Computed values

We ran rev-vdW-DF2 on Si₃H₈(a) → SiH₃SiH₂(a) + SiH₃(a), CoSi(100), Co/Si termination (remark: this method missed its lab check; an adsorbate has partly split; it probably has a faster way to split) and found that its E_a from the adsorbed reactant is 0.40 eV.

When HfCl4 adsorbed on a full inhibitor layer of methanesulfonic acid (bound by MeSO3H + OH* → CH3SO3* + H2O; 3.4 per nm²) on amorphous SiO₂ film surface with an areal OH density of 4.1/nm² (1.45 nm² supercell) is calculated with r²SCAN+rVV10 (remark: not checked against measurements; one patch of a glass that a learned potential made; the slab has a lower form), the E_ads of the molecule (negative = bound) is -1.33 eV.

When the gas-phase dissociative electron attachment e⁻ + RuH2F2 → RuH2F + F⁻ is calculated with B2GP-PLYP-D3(BJ)//ωB97X-D3(BJ) (remark: not checked against measurements; a species has a lower, rearranged form), the 0 K thermochemical limit for the reaction is 1.51 eV.

When an N atom (bonded to 1 H at 1.01 Å and 2 Si at 1.71 Å; 0.4 Å into the amorphous Si3N4 from the interface) in a stack of SiO2 on Si3N4 is calculated with r²SCAN ΔSCF on HSE06 geometries (remark: atoms' shifts narrowly missed their lab check; one small model of the interface), the N 1s binding energy shift relative to the average inside the amorphous Si₃N₄ is 0.90 eV.